Calculated properties

optB86b-vdW predicts that Ta3Fe3Ni3Al2Ga (Imm2) (remark: doubtful: it includes the strain energy of another functional's geometry) has an energy of mixing from TaFeNiAl and TaFeNiGa in the F-43m structure of -0.429 meV/atom.